Task: estimate the M11-L result for MgY₂GeN₄ in I-42m, tetragonal.
Answer: hole mass (harmonic mean over directions) 1.923 m_e